{"compound": "WRePt", "space_group": "Ama2", "method": "r²SCAN", "volume [Å³/atom]": 15.2}
{"compound": "LuB3O6", "space_group": "Ibam", "method": "r²SCAN+rVV10", "lowest optical vibration [cm⁻¹]": 57, "highest vibration at Γ, with the longitudinal shift [cm⁻¹]": 1556, "total width of the hyperbolic ranges [cm⁻¹]": 721, "lowest polar vibration [cm⁻¹]": 151}
{"compound": "Ti3IrC2", "space_group": "P6_3/mmc", "method": "r²SCAN, for the best-conducting or the mean polarisation", "remark": "above a zero of ε1 at 0.54 eV that is too damped to count", "energy of the lowest plasmon for the best-conducting or the mean polarisation [eV]": 11.88}
{"compound": "Sr2Ca4In3N3", "space_group": "Cmcm", "method": "r²SCAN+rVV10", "share of sunlight that a flat surface absorbs [%]": 55, "plasmonic quality −ε1/ε2 at 1064 nm": 0.18, "reflectance at 1064 nm [%]": 49, "transmittance of daylight through a film 10 nm thick [%]": 38, "contrast of the reflectance between polarisations at 1064 nm [points]": 64, "ratio of the second-greatest to the greatest of the three principal plasma energies": 0.78}
{"compound": "ordered Rb0.5K0.25Na0.25Te", "space_group": "P-6m2", "method": "PBE", "formation energy [eV/atom]": -0.79}
{"compound": "CaGeN2", "space_group": "Pna2_1", "method": "a learned potential, quasi-harmonic to first order, on a structure that the potential relaxed and DFT didn't", "mean linear thermal expansion at 300 K by a learned potential [10⁻⁶/K]": 7.1, "mean linear thermal expansion from 300 to 1000 K by a learned potential [10⁻⁶/K]": 8.4, "mean Grüneisen parameter at 300 K by a learned potential": 0.77, "thermal pressure coefficient at 300 K by a learned potential [MPa/K]": 1.75, "thermal expansion along a at 300 K by a learned potential [10⁻⁶/K]": 11.6, "thermal expansion along b at 300 K by a learned potential [10⁻⁶/K]": -2.9}
{"compound": "Sr2PdTl", "space_group": "Amm2", "method": "r²SCAN", "density [g/cm³]": 6.31, "cohesive energy [eV/atom]": 2.95, "states at Fermi level [per eV per atom]": 0.603}
{"compound": "Y2TiSb3", "space_group": "R-3m", "method": "PBEsol", "phonon-limited resistivity at 300 K [μΩ cm]": 44.9}